Simulation summary

crystal & space group & case & theory & remark & result \\
\hline
trigonal HfTiSi$_2$C$_4$ & No. 156 & - & PBEsol+DMFT & - & maximum PM-phase persistent d-shell moment 0.000 μ_B; largest instantaneous d-shell magnetic moment 1.459 μ_B \\
rhombohedral CdMn$_3$Se$_2$Te$_2$ & No. 160 & pressure: 0.5 GPa & PBEsol+DMFT & not the ground state & maximum PM-phase persistent d-shell moment 4.462 μ_B; largest instantaneous d-shell magnetic moment 4.508 μ_B \\
AlMo3 & Fm-3m & - & PBEsol+DMFT & - & maximum PM-phase persistent d-shell moment 0.148 μ_B; largest instantaneous d-shell magnetic moment 1.793 μ_B; quasi-particle mass in units of the bare band mass 1.141 \\
orthorhombic MnFePt$_6$Ni & No. 42 & - & PBEsol+DMFT & - & maximum PM-phase persistent d-shell moment 3.698 μ_B; largest instantaneous d-shell magnetic moment 3.846 μ_B \\